CsHI2 (space group I4/mcm) was studied in r2SCAN, where its formation energy equals -1.04 eV atom⁻¹.
Within r2SCAN, Ba2LaSbO6 (space group C2/m) is found to have an average distance from the Sb site to its 6 nearest neighbors of 1.999 Å.
GaAl2N2P (space group P3m1) (-2.25% uniaxial strain along [11-20]) was studied in PBEsol (remark: doubtful), where its isotropically averaged Drude plasma energy equals 2.535 eV and its product of resistivity and electron mean free path, averaged over directions equals 40.85 10⁻¹⁶ Ω m².
Within PET-OMAD-S+D3(BJ) (machine-learned potential), Mo2S2SeTe (space group Cm) is found to have a formation energy of -0.77 eV atom⁻¹.